Formula & Case & Functional & Remark & ΔE$_{B}$(Na 1s) relative to Na_Zn (q = -1) [eV] \\
\hline
cubic zinc sulfide & complex of Na substituting for Zn and Al substituting for Zn, charge 0, atom: Na with 4 S at 2.54 to 2.58 Å, part of the defect & PBEsol ΔSCF on r2SCAN geometries & such values missed their lab check, which had only other elements & 0.45 \\